formula & space group & case & theory & remark & result \\
\hline
aniline adsorbed on hydroxylated monoclinic ZrO2(001), with 7.5 bridging OH per nm² & - & undissociated, 0.93 molecules/nm² & RPBE-D3//r2SCAN+rVV10 & not checked against measurements & adsorption energy (negative if bound) -1.04 eV \\
bare tetragonal SrTiO3(001), SrO-ended & - & ordered monolayer of the alcohol C12H26O (R-OH → RO* + H*, R = dodecyl, H* on a surface anion), 4.95 molecules per nm², 3 per cell & rev-vdW-DF2 & not checked against measurements & reaction energy per molecule (from the uncoated surface and the gas, negative if favourable) -2.15 eV; reaction energy per area (from the uncoated surface and the gas, negative if favourable) -10.7 eV/nm² \\
gas-phase dissociation AlMe2(NC4H8) → AlMe2 + NC4H8 & - & ligand: pyrrolidino & CCSD(T)//ωB97X-D3(BJ) & not checked against measurements & bond dissociation energy at 0 K 4.12 eV \\
monoclinic BiSbTe$_{3}$ & P2/m, no. 10 & $\mathrm{Ti_{i}}$, ordered alloy & r2SCAN+rVV10 & the spin is unsure; a lower state may be missing & unpaired electrons (charge +3) 1; unpaired electrons (charge 0) 2; local moment on the Ti atom (charge +3, in its PAW sphere) 0.91 μB; local moment on the Ti atom (charge 0, in its PAW sphere) 1.22 μB \\
TaO(OH)$_{2}$-OTaO(OH)$_{2}$ + HF$_{2}$⁻ + NH$_{4}$⁺ reaction (aqueous, Ta-O cleavage, Ta$_{2}$O$_{5}$ cluster model) & - & 3 additional H2O treated explicitly, pre-associated etchant at 1 mol dm⁻³, initial addition of the new group to the metal as an alternative to the lowest route found & PBE0-D3(BJ)/SMD//B3LYP-D4 & this method missed its lab check; the vibrations don't confirm a saddle; the metal has fewer neighbors than in many solids, so may react far more easily than its film; the metal may hold too few waters; ωB97M-V's barriers on metals are below measured ones; forms with a further bridge, which can be much lower, were left out & Gibbs energy barrier at 25 °C (largest rise from the reactants or any minimum reached first) 67.1 kJ/mol \\
hydroxylated ($\bar{1}$11) surface of monoclinic HfO$_{2}$ with 2.3 terminal and 2.3 bridging OH groups per nm² & - & C atom (in C5H12CuSi; bonded to H, C, Si and Cu) of the adsorbed product of the step O-H* + Cu(hfac)(vtms) → O-Cu(vtms)* + Hhfac (vtms = vinyltrimethylsilane), coverage 0.76 × 10¹⁴ cm⁻² & r2SCAN on r2SCAN+rVV10 geometries & the product may have lower forms; less sure, as electrons probably drifted into a level that the hole pulls down & Bader charge of C (with the core hole, counting its charge) -1.41 e; adsorbate's gain of Bader electrons with the core hole (which overstates the charge transfer) 0.22 \\
Si & - & $\mathrm{O_{i}}$-$\mathrm{F_{i}}$, total spin moment of 0 μB in the +1 charge state and 1 μB in the 0 charge state & r2SCAN & one charge is never the lowest (negative U); from an extrapolated curve; such values missed their lab check & relaxation energy (charge 0, from the geometry of charge +1) 0.20 eV; Huang Rhys factor (charge 0, from the geometry of charge +1) 10 \\
HfO2 on Si(001) & - & Si dangling bond (backed by two Si and one O) with B in place of the Si (charge 0; 0.9 Å into the Si from the interface; nearest its centre are B at 0.0 Å, O at 1.4 Å and Si at 2.1 Å) in a stack & PBEsol on HSE06 geometries & atoms' shifts narrowly missed their lab check; one small model of the interface & initial-state O 1s binding-energy shift caused by the defect (one atom 3.8 Å from the defect's centre) 0.01 eV; initial-state Si 2p binding-energy shift caused by the defect (mean over 3 atoms 3.9 Å from the defect's centre, the lower in value of 2 sorts there) -0.03 eV; initial-state Si 2p binding-energy shift caused by the defect (one atom 3.9 Å from the defect's centre, the higher in value of 2 sorts there) 0.06 eV; initial-state O 1s binding-energy shift caused by the defect (one atom 3.9 Å from the defect's centre) -0.02 eV; initial-state O 1s binding-energy shift caused by the defect (one atom 4.0 Å from the defect's centre) -0.01 eV \\
O3≡Si• dangling bond near the SiO$_{2}$/Si(001) interface & - & 3.1 Å into the amorphous SiO2 from interface 1, total charge 0, reaction: Si-F + H2O → Si-OH + HF & HSE06 + transition-state theory with a kT/h prefactor & one path at one site in one model; not checked against measurements & log10 of the zero-point-corrected forward rate per second (at 125 °C) -4.0; log10 of the zero-point-corrected forward rate per second (at 400 °C) 3.2; log10 of the zero-point-corrected reverse rate per second (at 125 °C) 0.6; log10 of the zero-point-corrected reverse rate per second (at 400 °C) 5.9 \\
the gas-phase oxidative addition IrCl(CO)2 + CH3OH → IrH(CH3O)Cl(CO)2 & - & - & transition-state theory with Eckart tunneling on PBE0-D3(BJ)//ωB97X-D3(BJ) & the same calculation in ωB97M-V missed its lab check on rates; may be far slower at low pressure; the pair may be trapped as a complex & log10 of the rate constant in cm³ molecule⁻¹ s⁻¹ (100 °C, high-pressure limit) -19.7; log10 of the rate constant in cm³ molecule⁻¹ s⁻¹ (200 °C, high-pressure limit) -18.7; log10 of the rate constant in cm³ molecule⁻¹ s⁻¹ (300 °C, high-pressure limit) -17.9; log10 of the rate constant in cm³ molecule⁻¹ s⁻¹ (400 °C, high-pressure limit) -17.4 \\
amorphous InGaZnO$_{4}$ surface carrying 6.9 × 10¹⁴ OH/cm² & - & band of the antisymmetric Si-Cl stretch of Cl bonded to Si (2 modes per cell) at the reacting site after the step O-Si(SiCl3)Cl2* + H2O → O-Si(SiCl3)Cl(OH)* + HCl (earlier: Si2Cl6 binds at O-H and loses Cl as HCl; SiCl3 = trichlorosilyl), cell area 1.2 nm² & r2SCAN+rVV10 & such values missed their lab check in r2SCAN+rVV10; one small patch, and a learned potential made the glass; the product may have lower forms & harmonic wavenumber of the band's lowest mode 560 cm-1; harmonic wavenumber of the band's highest mode 587 cm-1; harmonic wavenumber (as seen by a field normal to the surface) 585 cm-1; harmonic wavenumber (as seen by a field parallel to the surface) 575 cm-1 \\
a-InGaZnO (In:Ga:Zn = 3:1:1) & - & O atom (bonded to 2 In, 1 Ga and 1 Zn; 3.55 Å from the defect) at an O vacancy (charge 0; the missing O was bonded to 3 In and 1 Zn; nearest metals In at 2.0 Å, In at 2.1 Å, Zn at 2.5 Å, In at 2.7 Å and Zn at 2.9 Å) & r2SCAN & not checked against measurements; a learned potential made the glass; it may ionize in a larger cell; with the core hole its sign may differ & initial-state O 1s binding-energy shift (relative to its element's mean in the defect-free film) 0.08 eV; initial-state O 1s binding-energy shift (relative to the same atom without the defect) -0.13 eV \\